Simulation summary

| formula | space group | method | result |
|---|---|---|---|
| Ba2Pd3InSn4 | P-4m2 | r²SCAN | Ba 5d partial density of states at the Fermi level per eV per Ba atom 0.42; Pd 4d partial density of states at the Fermi level per eV per Pd atom 0.24; In 5s partial density of states at the Fermi level per eV per In atom 0.043; In 5p partial density of states at the Fermi level per eV per In atom 0.19; Sn 5s partial density of states at the Fermi level per eV per Sn atom 0.056; Sn 5p partial density of states at the Fermi level per eV per Sn atom 0.48 |
| CaGaSb | Cmcm | r2SCAN+rVV10 | Ca 3d partial density of states at the Fermi level per eV per Ca atom 0.049; Ga 4s partial density of states at the Fermi level per eV per Ga atom 0.060; Ga 4p partial density of states at the Fermi level per eV per Ga atom 0.067; Sb 5s partial density of states at the Fermi level per eV per Sb atom 0.001; Sb 5p partial density of states at the Fermi level per eV per Sb atom 0.049 |
| Ba3Rh3Sn | Cmcm | r²SCAN | Ba 5d partial density of states at the Fermi level per eV per Ba atom 0.36; Rh 4d partial density of states at the Fermi level per eV per Rh atom 0.64; Sn 5s partial density of states at the Fermi level per eV per Sn atom 0.062; Sn 5p partial density of states at the Fermi level per eV per Sn atom 0.67 |
| Mg3AuN | Pm-3m | r²SCAN | Au 5d partial density of states at the Fermi level per eV per Au atom 0.022; N 2p partial density of states at the Fermi level per eV per N atom 0.25 |
| ScTiO | P4/nmm | r²SCAN | Sc 3d partial density of states at the Fermi level per eV per Sc atom 0.56; Ti 3d partial density of states at the Fermi level per eV per Ti atom 1.11; O 2p partial density of states at the Fermi level per eV per O atom 0.049 |
| YRh4In3 | P4/mmm | r²SCAN | Y 4d partial density of states at the Fermi level per eV per Y atom 0.12; Rh 4d partial density of states at the Fermi level per eV per Rh atom 0.27; In 5s partial density of states at the Fermi level per eV per In atom 0.027; In 5p partial density of states at the Fermi level per eV per In atom 0.15 |
| RhIrPd | Pmmn | r²SCAN | Rh 4d partial density of states at the Fermi level per eV per Rh atom 1.80; Ir 5d partial density of states at the Fermi level per eV per Ir atom 1.15; Pd 4d partial density of states at the Fermi level per eV per Pd atom 1.09 |
| Sc3Ru2Si4 | C2/m | r²SCAN | Sc 3d partial density of states at the Fermi level per eV per Sc atom 0.58; Ru 4d partial density of states at the Fermi level per eV per Ru atom 0.60; Si 3p partial density of states at the Fermi level per eV per Si atom 0.24 |